Calculated properties

When the (11-20) surface of CdInPS (R3m) is calculated with r2SCAN+rVV10, the surface energy γ is 0.7 J/m².
When As in dilute solid solution in Ti₅Al₂C₃ MAX phase is calculated with r2SCAN, the heat of solution of arsenic on the carbon sublattice is 0.67 eV, the C-site substitutional solution enthalpy of As at solute saturation is 2.78 eV and the misfit volume of substitutional arsenic on the carbon sublattice is 13.3 Å3.
When La2Pt4AlSi3 (P-4m2) is calculated with r2SCAN, the density is 10.47 g/cm3, the E_compound − E_competing phases is -6 meV atom⁻¹, the cohesive energy (E_coh) is 6.02 eV atom⁻¹ and the DOS(EF) is 0.49 per eV per atom.
We ran PBEsol on a F interstitial defect (Fᵢ) in Dy₂FeN₃ (Immm) (remark: 4f moments left out) and found that its net cell magnetic moment change ΔM for one added F atom is 0.62 Bohr magnetons.
We ran HSE06+MBD-FI (on r2SCAN+D4's structures) on ZrOTe (P4/nmm) (scheme: MBD-FI, parts: layers) and found that its exfoliation energy at the HSE06+MBD-FI level is 22.8 meV/Å².
We ran r2SCAN on Hf3ZrO8 (P1) and found that its flatness of the equilibrium crystal shape is 1.13, its area fraction of the dominant facet family in the Wulff shape is 22 % and its sphericity Ψ of the equilibrium particle shape is 0.876.
We ran r2SCAN+rVV10 on the (1 0 -1) surface of Na₄CoO₃ (Cc) (remark: may be polar) and found that its surface energy γ is 0.7 J/m².
We ran HSE06 on BiInTe (Pnma) and found that its volume per atom is 36 Å^3/atom.